DFT results

Crystal  Space group  Method  HSE06 coherence fraction κ$_C$/(κ$_P$ + κ$_C$) at 300 K [%]  Lattice thermal conductivity anisotropy ratio κ$_{max}$/κ$_{min}$ at 300 K (BTE, HSE06)  LTC in the most thermally resistive direction at 300 K from the phonon Boltzmann equation at the HSE06 level [W/m-K]  Mean relative phonon linewidth at 300 K (HSE06) [%]  HSE06-BTE ⟨κ$_l$⟩ at 300 K [W/m-K]
V$_2$PdO$_6$  C2/c  Boltzmann equation in the hybrid HSE06  7.93  1.56  3.94  2.2  4.90